First-principles data

* am-Al<sub>2</sub>O<sub>3</sub> with 7.2 F per nm² of surface, reaction Al* + 3 F* + 2 HNMe2(g) → Al vacancy + AlF(NMe2)2(g) + 2 HF(g) at a top Al atom (originally bonded to 2 O and 2 F), cell area 1.11 nm²: rev-vdW-DF2//r²SCAN+rVV10 (remark: r2SCAN+rVV10 missed its lab check on which materials etch; one patch of a glass that a learned potential made; the surface is metastable, as it has a lower form) energy of the overall reaction per atom removed 4.67 eV